Computed values

a-InGaZnO4 (cooling rate 3 K/ps), 24 Ga atoms, non-defective cell, melt-quench realization 4; r2SCAN (remark: not checked against measurements; a learned potential made the glass); average initial-state Ga 1s binding energy shift of the 17 atoms coordinated by 4 O, relative to the average over all Ga atoms -0.07 eV; average initial-state Ga 1s binding energy shift of the 7 atoms coordinated by 5 O, relative to the average over all Ga atoms 0.17 eV